According to r2SCAN+rVV10, C6H4CsNO3 [P21/c, monoclinic] has an electron effective mass along a direction 10° from [100] of 4.5 m_e, a me* (10° from c*) of 7.0 m_e and an electron m* (∥ b) of 9.2 m_e. According to r2SCAN meta-GGA, Li3Y3ZrO8 [C222] has an effective electron mass in the c direction of 0.62 m_e, an electron effective mass along the a axis of 0.69 m_e and an electron m* (∥ b) of 1.9 m_e. At the r2SCAN+rVV10 level, Br4 Hg1 K1 Rb1 [P21/m, monoclinic] shows an electron m* (∥ b) of 0.46 m_e, an effective electron mass in the c direction of 0.54 m_e and an electron effective mass perpendicular to the bc plane of 0.72 m_e. At the r2SCAN+U level, As2 Ni1 O7 Zn1 [P21/c, monoclinic] shows a [10−1]-direction electron mass of 0.35 m_e, an electron m* (∥ b) of 0.36 m_e and a me* at 17° from [101] of 0.37 m_e. At the r2SCAN+rVV10 level, Cs1 P2 Rh1 S7 [C2, monoclinic] shows an electron effective mass along a direction 2° from [100] of 1.1 m_e, an electron m* (∥ b) of 1.5 m_e and a me* (2° from c*) of 3.1 m_e. At the r2SCAN+rVV10 level, Cs1 Cu1 K4 Sb2 [R-3m, rhombohedral] shows an in-plane (ab) electron effective mass of 0.25 m_e and an effective electron mass in the c direction of 0.23 m_e. According to r2SCAN meta-GGA, Bi1 O4 V1 [C2/c, monoclinic] has a mn* at 9° to the bc-plane normal of 1.1 m_e, an electron m* (∥ b) of 6.9 m_e and an electron effective mass at 9° from the c axis of 9.2 m_e. According to r2SCAN+U, alpha-Fe2O3 [R-3c] has an in-plane (ab) electron effective mass of 5.6 m_e and an effective electron mass in the c direction of 33 m_e. According to r2SCAN meta-GGA, Ac1 F1 Se1 [P63/mmc, hexagonal] has an in-plane (ab) electron effective mass of 0.41 m_e and an effective electron mass in the c direction of 0.37 m_e. At the r2SCAN meta-GGA level, Ca2 O8 Ti3 [P63mc, hexagonal] shows an in-plane (ab) electron effective mass of 1.8 m_e and an effective electron mass in the c direction of 27 m_e. At the r2SCAN+rVV10 level, F8 Np1 Sn2 [C2/m, monoclinic] shows an electron m* (∥ b) of 12 m_e. At the r2SCAN meta-GGA level, C6 F6 Na4 O12 Sn4 [P-1, triclinic] shows an electron effective mass along a direction 6° from [100] of 2.5 m_e, a me* at 14° from [1−1−1] of 7.6 m_e and a me* at 9° from [01−1] of 15 m_e. According to r2SCAN meta-GGA, Cs3 F5 O1 Ru1 [I4mm, tetragonal] has an in-plane (ab) electron effective mass of 19 m_e and an effective electron mass in the c direction of 6.0 m_e. At the r2SCAN meta-GGA level, F7 P1 Sr1 [P-1, triclinic] shows an electron effective mass at 36° from the b axis of 0.55 m_e, a me* (36° from c*) of 0.63 m_e and a mn* at 6° to the bc-plane normal of 0.69 m_e. At the r2SCAN+rVV10 level, RbSH [P21/m] shows a me* at 15° from [101] of 0.49 m_e and an electron effective mass perpendicular to that direction of 0.38 m_e. At the r2SCAN+rVV10 level, Cs4 Np1 S8 Y3 [R-3m, rhombohedral] shows an in-plane (ab) electron effective mass of 0.51 m_e and an effective electron mass in the c direction of 0.62 m_e. At the r2SCAN meta-GGA level, B1 Cl4 Na1 [I-42m, tetragonal] shows an in-plane (ab) electron effective mass of 0.63 m_e and an effective electron mass in the c direction of 0.57 m_e. According to r2SCAN+U, CaSnVF6 [P-31c] has an in-plane (ab) electron effective mass of 0.99 m_e and an effective electron mass in the c direction of 0.70 m_e. According to r2SCAN meta-GGA, N2 Np1 Te1 Zr1 [P21/m, monoclinic] has an electron m* (∥ b) of 4.9 m_e, a me* at 14° from [10−1] of 5.4 m_e and a me* at 20° from [101] of 20 m_e. At the r2SCAN+rVV10 level, As4 Ba2 Ca1 In2 [C2/m, monoclinic] shows an electron m* (∥ b) of 0.14 m_e, a me* (25° from c*) of 0.32 m_e and a me* at 3° from [10−1] of 1.5 m_e. At the r2SCAN+U level, Li1 Na3 Ni1 O6 Te1 [C2, monoclinic] shows a me* at 15° from [101] of 0.47 m_e, an electron m* (∥ b) of 0.48 m_e and a me* at 14° from [10−1] of 0.50 m_e. According to r2SCAN meta-GGA, Cs3 O8 P2 Pr1 [P-3m1, trigonal] has an in-plane (ab) electron effective mass of 0.80 m_e and an effective electron mass in the c direction of 0.72 m_e. According to r2SCAN+U, Mo4O11 [Pc] has an electron m* (∥ b) of 0.75 m_e, an electron effective mass along the a axis of 1.1 m_e and an effective electron mass in the c direction of 15 m_e. According to r2SCAN+rVV10, C24H30Fe4O14 [P-1] has an electron effective mass along the a axis of 2.8 m_e.